First-principles data

HSE06 hybrid DFT gives Ga2Al3P4As (space group Imm2) a volume of 20.8 Å³ per atom. r2SCAN meta-GGA predicts that Cd3Zn3S2Te3Se (space group Pm) has a volume of 27.4 Å³ per atom. r2SCAN meta-GGA predicts that Ba2SrIn2As2P2 (space group Cm) has a volume of 29.4 Å³ per atom. GGA-PBEsol gives PtNi3 (space group R-3m) a volume of 11.9 Å³ per atom. GGA-PBEsol gives CaYRh2 (space group P4/mmm) a volume of 19.3 Å³ per atom. r2SCAN meta-GGA predicts that PtNi2CuAl4 (space group P4mm) has a volume of 12.7 Å³ per atom. SOGGA predicts that InAu2SnBi (space group C2/m) has a volume of 24.1 Å³ per atom. PET-MAD-S 1.6 (machine-learned potential) gives Hg4PoTe3 (space group Pm-3m) a volume of 28.8 Å³ per atom. N12 gives Pd2CdIn5 (space group Amm2) (remark: doubtful: it relaxed to a cell whose proportions differ from the given one's by over 8%) a volume of 20.7 Å³ per atom. MACE-MPA-0 (machine-learned potential) gives CrCo5Al4 (space group P4/mmm) a volume of 11.6 Å³ per atom. PET-OMat-S (machine-learned potential) gives Zn2Cu3NiSe8 (space group Imm2) a volume of 20.0 Å³ per atom. vdW-DF3-opt2 predicts that CsRbInBr5 (space group Pmmm) has a volume of 38.7 Å³ per atom. HSE06 hybrid DFT gives Cs5AuAsP (space group R3m) a volume of 39.7 Å³ per atom. r2SCAN meta-GGA predicts that Cu3AsTe4 (space group Fmm2) has a volume of 26.5 Å³ per atom. MACE-MPA-0 (machine-learned potential) predicts that Y8Ag2Ga (space group C2/m) has a volume of 27.7 Å³ per atom. PET-MAD-S 1.6 (machine-learned potential) predicts that MgZn3Cd6S2Te8 (space group P1) has a volume of 30.7 Å³ per atom.